{"formula": "InGaZnO4 quenched into the amorphous state at 270 K ps⁻¹", "case": "In atom (neighbours O at 2.10, 2.11, 2.13 and 2.14 Å; nearest metal In at 3.12 Å; 2.18 Å from the defect) with the most spin in its sphere at an O vacancy (charge +1; the missing O was bonded to 2 In, 1 Ga and 1 Zn; nearest metals Ga at 1.9 Å, Zn at 2.0 Å, In at 2.2 Å, In at 2.3 Å and In at 3.7 Å)", "xc": "LAK on r2SCAN geometries", "remark": "not checked against measurements; a learned potential made the glass; it may ionize in a larger cell; the isotropic part lacks core polarization; this form is never the stable one in HSE06", "isotropic ¹¹⁵In hyperfine coupling [MHz]": 1381, "principal ¹¹⁵In hyperfine value (smallest in size) [MHz]": 1352, "principal ¹¹⁵In hyperfine value (middle in size) [MHz]": 1355, "principal ¹¹⁵In hyperfine value (largest in size) [MHz]": 1437}